Compound, Symmetry, Case, Method, Result
CeRuPO(1 0 0) slab, P4/nmm, thickness t = 4.0 Å, DFT-PBEsol, surface energy σ 1.6 J/m²
InGaAl2Se5S, Pm, -, PET-OMat-S (machine-learned potential), G_H 11.51 GPa; modulus of elasticity (Hill average) 29.67 GPa; ω_max(Γ) of the simulation cell 410.6 cm-1; alloy formation enthalpy from the Pm parent compounds InGaAl2Se6 and InGaAl2S6 13.66 meV per atom; VRH Poisson's ratio 0.288; v_L (polycrystal) 3.088 km/s
InSc2N3, -, "(10-10) slab, thickness ≈ 11 Å, indexed as {211} in the underlying cubic cell", DFT-PBE, conduction band minimum below the vacuum level 3.4 eV
RuIrO4(0 1 0) slab, Cmmm, thickness t = 6.3 Å, DFT (r2SCAN), electronic density of states near the Fermi level (within about 0.2 eV) 0.588 states/eV per atom
CaPd2As2, I4/mmm, -, DFT (r2SCAN), electronic density of states near the Fermi level (within about 0.2 eV) 0.351 states/eV per atom
La2GaAlO6, R-3, "Ba substituting for La, 1 in 6", hybrid DFT (HSE06), calculated widest gap in the density of states around E_F 5.726 eV; calculated gap between the highest occupied and lowest unoccupied levels 0.000 eV
orthorhombic magnesium silicon nitride(0 1 0) slab, Pna21, thickness t = 16.2 Å, DFT (LDA), ionisation energy 5.8 eV
In2NP, P3m1, -, PET-OMAD-S (machine-learned potential), V/N 20 Å3/atom
Li3AuH4O4, Cm, "two-dimensional crystal, 2-layer stack", PBE0@PBE, calculated energy band gap 1.9 eV
Ge2P2Te, P-3m1, "two-dimensional crystal, 2-layer stack", DFT-PBEsol, work function 5.2 eV
monoclinic InGaO3(1 0 0) slab, -, thickness t = 19.4 Å, DFT-PBE, mean nearest-neighbor separation 1.927 angstrom; slab thickness between the outermost nuclei 17.27 angstrom; minimum interatomic distance 1.843 angstrom
PdNiSi2(0 0 1) slab, P21/m, thickness t = 5.9 Å, DFT (r2SCAN), work function 4.6 eV